Computed values

With r2SCAN meta-GGA, we obtain for CuMg2InS4 in Pmn21 a shear modulus of 23 GPa and a Young's modulus of 61 GPa. Calculations on La3Bi2Se in Immm with r2SCAN meta-GGA yield a shear modulus of 32 GPa and a Young's modulus of 80 GPa. Calculations on tetragonal lanthanum iron aluminum arsenide (La6Fe9Al4As) in I4/mcm, No. 140 with r2SCAN meta-GGA yield a shear modulus of 28 GPa and a Young's modulus of 74 GPa. Calculations on HfTe5 in Cmcm with r2SCAN+D4 yield a shear modulus of 12 GPa and a Young's modulus of 30 GPa. With r2SCAN meta-GGA, we obtain for orthorhombic Pr-Ga compound PrGa4 in Imma, No. 74 a shear modulus of 38 GPa and a Young's modulus of 97 GPa. With r2SCAN meta-GGA, we obtain for cubic lanthanum copper chromium oxide (LaCu3Cr4O12) in Im-3, No. 204 a shear modulus of 126 GPa and a Young's modulus of 319 GPa. With r2SCAN meta-GGA, we obtain for half-Heusler SnPtTi a shear modulus of 63 GPa and a Young's modulus of 166 GPa. With r2SCAN meta-GGA, we obtain for hexagonal yttrium indium selenide (Y2InSe) in P6_3/mmc, No. 194 a shear modulus of 34 GPa and a Young's modulus of 87 GPa. Calculations on tetragonal LaCa2GeN in P4/mmm, No. 123 with r2SCAN meta-GGA yield a shear modulus of 55 GPa and a Young's modulus of 131 GPa. With DFT (PBEsol), we obtain for LaAg4Ga2 in Cmmm a shear modulus of 31 GPa and a Young's modulus of 85 GPa. With r2SCAN meta-GGA, we obtain for Zr4Co2In3Sn2 in P2/m a shear modulus of 57 GPa and a Young's modulus of 143 GPa. Calculations on RbBiZnTe3 in Cmcm with r2SCAN+rVV10 yield a shear modulus of 14 GPa and a Young's modulus of 35 GPa. With r2SCAN meta-GGA, we obtain for tetragonal Ba-La-Ag compound BaLa4Ag5 in P4/mmm, No. 123 a shear modulus of 17 GPa and a Young's modulus of 45 GPa. Calculations on orthorhombic lanthanum indium telluride (La3InTe6) in Pnnm, No. 58 with r2SCAN+rVV10 yield a shear modulus of 24 GPa and a Young's modulus of 63 GPa. With r2SCAN+rVV10, we obtain for orthorhombic strontium indium phosphide (Sr3InP3) in Pnma, No. 62 a shear modulus of 28 GPa and a Young's modulus of 70 GPa. With r2SCAN meta-GGA, we obtain for cubic ZnBa2TeO6 in Fm-3m, No. 225 a shear modulus of 60 GPa and a Young's modulus of 156 GPa. With r2SCAN+rVV10, we obtain for tetragonal sodium zinc gallium telluride (NaZn2GaTe4) in I-42m, No. 121 a shear modulus of 13 GPa and a Young's modulus of 34 GPa. With r2SCAN+rVV10, we obtain for Ge4TeSe3 in R3m a shear modulus of 23 GPa and a Young's modulus of 58 GPa. With r2SCAN meta-GGA, we obtain for monoclinic InSbSe in Pm, No. 6 a shear modulus of 9 GPa and a Young's modulus of 22 GPa. With r2SCAN meta-GGA, we obtain for tetragonal neodymium ruthenium iridium boride (Nd2Ru3IrB4) in P-4m2, No. 115 a shear modulus of 70 GPa and a Young's modulus of 177 GPa. With r2SCAN meta-GGA, we obtain for hexagonal Ba3RhC3N3 in P6_3/m, No. 176 a shear modulus of 22 GPa and a Young's modulus of 57 GPa. Calculations on tetragonal CdBaAsH in P4/nmm, No. 129 with r2SCAN+rVV10 yield a shear modulus of 26 GPa and a Young's modulus of 65 GPa. Calculations on orthorhombic indium aluminum phosphide (InAl2P3) in Imm2, No. 44 with r2SCAN meta-GGA yield a shear modulus of 45 GPa and a Young's modulus of 115 GPa. With DFT (PBEsol), we obtain for hexagonal Lu-Co-Be compound LuCo3Be2 in P6/mmm, No. 191 a shear modulus of 65 GPa and a Young's modulus of 170 GPa. With r2SCAN meta-GGA, we obtain for monoclinic Y4CN in C2/m, No. 12 a shear modulus of 41 GPa and a Young's modulus of 104 GPa. Calculations on tetragonal Cd2AsI in I-42d, No. 122 with r2SCAN+rVV10 yield a shear modulus of 10 GPa and a Young's modulus of 27 GPa. Calculations on hexagonal GaPtMn with r2SCAN meta-GGA yield a shear modulus of 48 GPa and a Young's modulus of 129 GPa. With r2SCAN meta-GGA, we obtain for orthorhombic tantalum vanadium boride (TaVB3) in Cmcm, No. 63 a shear modulus of 224 GPa and a Young's modulus of 536 GPa. Calculations on hexagonal Sr-Ga compound SrGa5 in P6/mmm, No. 191 with r2SCAN meta-GGA yield a shear modulus of 14 GPa and a Young's modulus of 39 GPa. Calculations on orthorhombic Sc-Rh-Zn compound Sc3RhZn2 in Cmmm, No. 65 with r2SCAN meta-GGA yield a shear modulus of 50 GPa and a Young's modulus of 128 GPa. Calculations on tetragonal silver magnesium gallium selenide (AgMg2GaSe4) in I-42m, No. 121 with r2SCAN meta-GGA yield a shear modulus of 18 GPa and a Young's modulus of 48 GPa. In the lab, CrSi (P213) shows a Young's modulus of 269.78 GPa. Calculations on cubic chromium silicide (CrSi) in P2_13, No. 198 with DFT (PBEsol) yield a shear modulus of 135 GPa and a Young's modulus of 336 GPa.